First-principles data

With DFT (r2SCAN), we obtain for the (010) surface plane of Ac2 Au1 (Pnma) an electron work function of 2.85 eV.
Calculations on the (331) surface plane of fluorite-type CuAl₂ with DFT (r2SCAN) yield an electron work function of 4.42 eV.
Calculations on the (0001) surface plane of Al3 Mo8 N16 (R3̄m) with DFT (r2SCAN) yield an electron work function of 7.13 eV.
With DFT (r2SCAN), we obtain for the (010) surface plane of Ga1 S3 Si1 Y5 (Cm) an electron work function of 3.43 eV.
Calculations on the (331) surface plane of face-centered cubic Rh with DFT (r2SCAN) yield an electron work function of 4.66 eV. In experiments on Rh (fcc, Fm-3m), the work function is 4.8 eV (photoelectric).
Calculations on the (101̄0) surface plane of Ge1 Mn1 (P6₃/mmc) with DFT (r2SCAN) yield an electron work function of 4.71 eV.
With DFT (r2SCAN), we obtain for the (10-11) surface of Cs9Pd5C5 (R-3) an electron work function of 1.64 eV.
With r2SCAN+rVV10, we obtain for the (001) surface of K2ThRu4Si2P2 (I4/mmm) an electron work function of 2.51 eV.
Calculations on the (010) surface plane of ordered Ta₀.₅Nb₀.₅CuAl (Amm2) with DFT (r2SCAN) yield an electron work function of 4.52 eV.
With DFT (r2SCAN), we obtain for the (20-21) surface of TaP (P63/mmc) an electron work function of 4.24 eV.
Calculations on the (001) surface plane of Rh1 Sn4 (I4₁/acd) with DFT (r2SCAN) yield an electron work function of 4.45 eV.
With DFT (PBEsol), we obtain for the (001) surface plane of N3 Ta1 Ti1 (Cmcm) an electron work function of 3.92 eV.